Computed values

r2SCAN+rVV10 predicts that a Hf atom (in Cl3Hf; bonded to 3 Cl, and to 2 O of the surface) of the adsorbed product of the step O-H* + HfCl4 → O-HfCl3* + HCl on hydroxylated anatase TiO2(001), with 4.7 terminal OH per nm² (coverage 0.78 per nm²) (remark: the real surface's full reconstruction is left out; the product may have lower forms) has a smallest bond length d(Hf–Cl) of 2.34 Å, a max. Hf-Cl bond distance of 2.39 Å, a shortest Hf–O bond length to the surface of 1.95 Å, a longest adsorbate–surface Hf–O bond of 2.18 Å and a perpendicular height above the outermost heavy atom of the adsorbate-free substrate of 1.4 Å.
optB86b-vdW gives an antiparallel bilayer of Bi2Se3 on InSe in AbbA AcBaC stacking (sites lettered from the bottom, anions in capitals, strained to a common lattice) (remark: not checked against measurements; sensitive to the choice of valence shells) an energy relative to AbbA BaCbA stacking of 91.46 meV per unit cell and a van der Waals gap (distance between facing atomic planes) of 3.659 Å.
PBEsol ΔSCF on r2SCAN+rVV10 geometries predicts that an F atom (bonded to Al; accepting 2 H bonds from O) of intact adsorbed AlMe2F on hydroxylated α-Al2O3(0001) surface with 15.3 bridging OH groups per nm² (coverage 0.73 per nm²) (remark: not checked against measurements) has a core-level F 1s binding-energy shift (relative to F bonded to Al in gaseous AlMe2F) of -1.96 eV.
binary-encounter-Bethe (BEB) theory on Hartree-Fock orbitals with an ωB97M-V threshold gives gaseous Te(SMe)2 (name: bis(methanethiolato)tellurium) (remark: not checked against measurements) a total electron ionization (EI) cross-section maximum of 18.3 Å² and an electron ionization (EI) cross-section peak energy of 62 eV.
PBEsol gives the band of the O-H stretch of OH bonded to Si (one mode per cell) at the reacting site after the step H2O(g) → OH* + H* (at the two atoms of one dimer (bare Si and bare Si)) on clean Si(001)-2×1 (2.4 nm² cell) (remark: the product may have lower forms) an ω_harm of 3684 cm⁻¹.
HSE06 predicts that an Al atom occupying a Ti lattice site (AlTi) in tetragonal SrTiO3 [I4/mcm, No. 140] (charge +1, spin 1, about C1 symmetry, nucleus: Sr with 12 O at 2.66 to 2.86 Å, 2.84 Å from the atom with the most spin) (remark: some of the distortion may be the host's own) has a ⁸⁷Sr quadrupole coupling e²Qq/h of 12.8 MHz, a quadrupolar asymmetry parameter ηQ of 0.16, a N↑ − N↓ in the atom's Voronoi cell of -0.005 electrons, a s contribution to the site's PAW-sphere spin magnetisation of -0.004 electrons and an atomic d spin population ρd (PAW sphere) of -0.004 electrons.
PBEsol on r2SCAN+rVV10 geometries gives a polar o-phase (Pca21) Hf0.5Zr0.5O2 (111) film with 5 layers of metal ions and vacuum on both sides (polar axis c, Hf and Zr in alternate planes, with 2 × (O replaced by 2 F) on each face per 45 Å² cell) (remark: not checked against measurements) an E_rel of the parent crystal (reference: bulk monoclinic P21/c) of 55.2 meV per cation and a difference in vacuum energy level, positively poled face minus negatively poled face of -2.88 eV.
B2GP-PLYP-D3(BJ)//ωB97X-D3(BJ) predicts that the Nb(O)H2 + H channel of gas-phase Nb(O)H3 dissociation (remark: not checked against measurements) has a ΔE_diss(0 K) of 2.88 eV.